Simulation summary

NiPdRh4 (P4/mmm); r²SCAN (remark: metallic, and in good metals electrons carry most of the heat); ratio of bulk to shear moduli (K/G): 2.02; compressional wave velocity: 5.57 km s⁻¹; transverse sound velocity: 3.04 km s⁻¹; mean sound velocity vm: 3.39 km s⁻¹; Debye temperature (ΘD): 423 K; minimum lattice thermal conductivity: 1.1 W m⁻¹ K⁻¹
Ca3Cu2O6Sr (Cm); r2SCAN shifted to the HSE06 gap; calculated excess of the optical onset over the energy gap: 0.26 eV; absorption threshold for vertical transitions at α = 10 μm⁻¹: 3.58 eV; absorption coefficient at 589 nm from direct transitions: 0.00 per μm; ideal solar conversion efficiency of a 0.5 micron thick PV cell without phonon-assisted absorption: 1.3 %